Calculated properties

We ran PBEsol on rhombohedral Na3LiAu4Br8 (No. 166) and found that its energy of mixing ΔE_mix (reference states: LiAuBr2 and NaAuBr2, both in space group R-3m) is 5.331 meV atom⁻¹.